Calculated properties

Crystal & Space group & Case & Functional & Remark & Result \\
\hline
Al$_4$As$_4$InSb & I$\bar{4}$m2 & - & SCAN & - & hole mass (harmonic mean over directions) 0.210 m_e \\
TiSHI & R3m & - & TASK & - & hole mass (harmonic mean over directions) 1.079 m_e; median energy of the optical transitions 4.064 eV \\
CN$_4$Si$_2$ & Aea2 & uniaxially strained by +1% along [010] & hybrid DFT (HSE06) & doubtful & hole mass (harmonic mean over directions) 1.969 m_e \\
Bi$_2$K$_2$Na$_2$Zn & R$\bar{3}$m & - & optB88-vdW & - & hole mass (harmonic mean over directions) 0.805 m_e \\
AgCuI$_4$Mg & Ama2 & - & AK13 & doubtful & hole mass (harmonic mean over directions) 1.822 m_e \\
Ca3WO6 & P21/c & +1% biaxial strain in the (100) plane & DFT (PBEsol) & doubtful & hole mass (harmonic mean over directions) 4.090 m_e \\
AsCa$_2$I & P3m1 & [0001]–[1$\bar{1}$00] shear strain: +1.12% & PBEsol+D3(BJ)+SOC & doubtful & hole mass (harmonic mean over directions) 0.962 m_e \\
GeO$_6$TaY & P312 & (0001) plane strained biaxially by -3% & DFT (PBEsol) & - & hole mass (harmonic mean over directions) 1.958 m_e; median energy of the optical transitions 8.760 eV; energy relative to the unstrained cell 24.83 meV/atom; mean in-plane stress, positive in tension -10.86 GPa \\
HfS$_5$TeW$_2$ & Cm & - & r2SCAN+rVV10 & doubtful & hole mass (harmonic mean over directions) 2.144 m_e \\
Mg$_6$SSe$_2$Te$_3$ & Pm & - & DFT-LDA & - & hole mass (harmonic mean over directions) 0.632 m_e \\
Al$_4$InN$_7$Sc$_2$ & R3m & (0001) plane strained biaxially by +1% & DFT (r2SCAN) & - & hole mass (harmonic mean over directions) 0.757 m_e; energy relative to the unstrained cell 2.615 meV/atom; mean in-plane stress, positive in tension 3.577 GPa \\
SrO & P63/mmc & -1% biaxial strain in the (11-20) plane & DFT-LDA & - & hole mass (harmonic mean over directions) 0.754 m_e; energy relative to the unstrained cell 2.199 meV/atom; mean in-plane stress, positive in tension -2.093 GPa \\